First-principles data

[r2SCAN] ordered CdGeAs0.5P1.5 in #5, (11-1) face, As termination above CdGe, from the bulk band edges: ionisation energy = 5.27 eV
[HSE06] WCdSr2O6 in #14, (010) face, O termination above O, from the bulk band edges: CBM depth below vacuum = 2.54 eV
[r²SCAN+rVV10] PbPo in #225, (111) face, half a plane of Po termination above Pb, from the bulk band edges: ionisation energy = 4.96 eV
[r²SCAN+U] Ca2CrSbO6 in P21/c: E_f = -2.64 eV/atom
[r²SCAN with HSE06 band edges] wurtzite BeO, chlorine-on-oxygen substitution: trap level Et − Ev (1+/0) = 8.45 eV, donor ionization energy (1+/0) = 1.12 eV, acceptor ionization energy (0/1−) = 8.47 eV, trap depth Ec − Et (0/1−) = 1.10 eV
[HSE06] NbS3 in #14: calculated band gap energy Eg of the free-standing monolayer = 1.27 eV
[HSE06] ordered BeSnAs1.5P0.5 in #5, (001) face, half a plane of P termination above Be, from the bulk band edges: ionisation energy = 5.06 eV
[r²SCAN+rVV10] Nb3Cl8 in #164, (0001) face, 3 Cl termination above Cl: surface energy σ = 0.13 J/m²
[r²SCAN with HSE06 band edges] Mo2YSbO9 in #15, tellurium-on-antimony substitution, at the defect's most favorable μ limit (remark: further charges may be stable): formation energy in the +1 charge state with the Fermi level at the valence band maximum = -1.89 eV
[r2SCAN] BeB12C2 in #166, (10-14) face, 3 B termination above 3 B and C, from the bulk band edges: ionisation energy = 5.61 eV
[HSE06] theta-Al2O3 in #12, oxygen vacancy: metastable trap level Et − Ev (2+/1+) = 3.62 eV, metastable trap depth Ec − Et (2+/1+) = 2.94 eV, metastable trap level Et − Ev (1+/0) = 2.98 eV, metastable donor ionization energy (1+/0) = 3.58 eV
[r²SCAN with HSE06 band edges] HgCu2O4 in #88, carbon-on-oxygen substitution, host decomposition products as atomic reservoirs (remark: further charges may be stable): formation energy in the +2 charge state with the Fermi level at the valence band maximum = 5.80 eV, formation energy in the +1 charge state with the Fermi level at the valence band maximum = 6.51 eV
[r2SCAN] NaRbO in #129, (100) face, half a plane of NaRbO termination above NaRbO, from the bulk band edges: ionisation energy = 2.32 eV
[r2SCAN] SrO2 in Pnma, neutral Sr vacancy, Sr-rich: defect formation energy = 7.30 eV
[r²SCAN+rVV10] HgCuAgGeTe4 in #82, (001) face, 2 Te termination above AgCu and, on the other side, HgGe termination above 2 Te: average surface energy = 0.64 J/m², average isotropic surface stress (positive = tensile) = 0.6 N/m
[r²SCAN+rVV10] ZnAg2GeTe4 in #82, (112) face, half a plane of Te termination above Ag2ZnGe, from the bulk band edges: ionisation energy = 5.82 eV